Computed values

substitutional Cl at the Al site 4.9 Å below the Al/Sc-terminated Al₃Sc(111) surface was studied in BEEF-vdW on rescaled rev-vdW-DF2 geometries (remark: the same calculation in rev-vdW-DF2 missed its lab check on pure metals), where its E_f(Cl_Al) vs. HCl(g) − 0.5 H₂(g) and solid Al equals 1.84 eV.
Sn in place of one Al atom 5.4 Å below the Al-terminated Al3Ti(110) surface was studied in rev-vdW-DF2 (remark: this method missed its lab check on pure metals), where its formation energy of substitutional Sn on the Al site (relative to bulk solid α-Sn and Al) equals 0.37 eV.
Within RPBE on r²SCAN geometries, substitutional Rh on the Zr site in amorphous Cu₅₀Zr₅₀ (sample mean, one value per site) (remark: not checked against measurements; a learned potential made the glass; only 1 site gave a value) is found to have a substitution energy relative to bulk Rh and bulk Zr of -0.51 eV.
Within BEEF-vdW on rescaled rev-vdW-DF2 geometries, substitutional Sb at the Ni site 0.5 Å below the Ni/Si-terminated NiSi(111) surface (lattice parameters b < a < c) (remark: the same calculation in rev-vdW-DF2 missed its lab check on pure metals; a host atom moved far off its site; metastable, as the impurity lies lower away from the site) is found to have a substitutional formation energy E_f (μ_Sb from gaseous SbH₃ minus 3/2 H₂, μ_Ni from ferromagnetic solid Ni) of -0.49 eV.
Br substituting for one Ir atom 4.6 Å beneath the stepped Ir(211) surface was studied in RPBE on rescaled rev-vdW-DF2 geometries (remark: the same calculation in rev-vdW-DF2 missed its lab check on pure metals), where its E_f(Br_Ir) vs. HBr(g) − 0.5 H₂(g) and solid Ir equals 5.38 eV.
Within RPBE on rescaled rev-vdW-DF2 geometries, C in place of one Mo atom 4.0 Å below the stepped Mo(321) surface (C relaxes off the site) (remark: the same calculation in rev-vdW-DF2 missed its lab check on pure metals) is found to have a reaction energy for C substitution on the Mo site, consuming CH₄(g) and producing 2 H₂(g) and Mo(s) of 4.00 eV.
a substitutional As atom in the top layer of Rh(110) was studied in r²SCAN+rVV10 on rescaled rev-vdW-DF2 geometries (remark: the same calculation in rev-vdW-DF2 missed its lab check on pure metals), where its ΔE for host + AsH₃(g) → host with As in place of one Rh + 3/2 H₂(g) + Rh(s) equals -2.95 eV and its ΔE_seg (this site minus the equivalent site at 5.2 Å depth) equals -2.10 eV.
Sb in place of one Si atom 0.4 Å below the Si-terminated NbSi2(10-12) surface was studied in RPBE on rescaled rev-vdW-DF2 geometries (remark: the same calculation in rev-vdW-DF2 missed its lab check on pure metals), where its ΔE for host + SbH₃(g) → host with Sb in place of one Si + 3/2 H₂(g) + Si(s) equals -1.66 eV and its ΔE_seg (this site minus the equivalent site at 4.1 Å depth) equals -2.10 eV.
Within BEEF-vdW on rescaled rev-vdW-DF2 geometries, the S_Al defect 5.5 Å beneath the Al-terminated (110) surface of γ-TiAl (Miller indices refer to the four-atom cell) (remark: the same calculation in rev-vdW-DF2 missed its lab check on pure metals) is found to have an E_f(S_Al) referenced to H₂S(g) − H₂(g) and solid Al of 0.53 eV.
Within RPBE on rescaled rev-vdW-DF2 geometries, B in place of one N atom 2.1 Å below the TiN(100) surface (remark: the same calculation in rev-vdW-DF2 missed its lab check on pure metals) is found to have a substitution energy (B taken from gaseous BH3 minus 3/2 H2, N returned to gaseous NH3 minus 3/2 H2) of 0.18 eV and a ΔE_seg (this site minus the equivalent site at 4.3 Å depth) of -0.13 eV.
the Rh_Si defect in the topmost plane of the Si-terminated (111) surface of CoSi₂ (optimized geometry has Rh off its nominal site) was studied in BEEF-vdW on rescaled rev-vdW-DF2 geometries (remark: the same calculation in rev-vdW-DF2 missed its lab check on pure metals; the thin clean slab is slightly more stable with its upper planes slid), where its Rh_Si defect formation energy with chemical potentials from solid Rh and solid Si equals -0.11 eV and its ΔE_seg (this site minus the equivalent site at 6.1 Å depth) equals -0.40 eV.
Cl in place of one Co atom 4.1 Å below the Al/Co-terminated CoAl(110) surface was studied in RPBE on rescaled rev-vdW-DF2 geometries (remark: the same calculation in rev-vdW-DF2 missed its lab check on pure metals), where its substitution energy with Cl referenced to HCl(g) − ½ H₂(g) and Co to ferromagnetic bulk Co equals 5.34 eV.
Within RPBE on r²SCAN geometries, Ti on W's site in amorphous WN (mean over sites) (remark: not checked against measurements; a learned potential made the glass) is found to have a substitution energy relative to bulk Ti and bulk W of -2.37 eV.
substitutional Ir on the W site in amorphous W₃₆Si₁₄N₅₀ (sample mean, one value per site) was studied in PBEsol on r²SCAN geometries (remark: not checked against measurements; a learned potential made the glass; the glass settled further at some sites), where its substitution energy relative to bulk Ir and bulk W equals 0.37 eV.
Within r²SCAN+rVV10 on rescaled rev-vdW-DF2 geometries, Sc in place of one Al atom in the top plane of the Al/Ni-terminated NiAl(110) surface (remark: the same calculation in rev-vdW-DF2 missed its lab check on pure metals) is found to have a Sc_Al defect formation energy with chemical potentials from solid Sc and solid Al of -0.25 eV and a ΔE_seg (this site minus the equivalent site at 4.2 Å depth) of -0.97 eV.
Within RPBE on rescaled rev-vdW-DF2 geometries, Ru_Si in RhSi(011) (MnP type, Si termination, depth 2.6 Å) (lattice parameters b < a < c) (remark: the same calculation in rev-vdW-DF2 missed its lab check on pure metals) is found to have a Ru_Si defect formation energy with chemical potentials from solid Ru and solid Si of 3.61 eV and a ΔE_seg (this site minus the equivalent site at 4.2 Å depth) of -0.21 eV.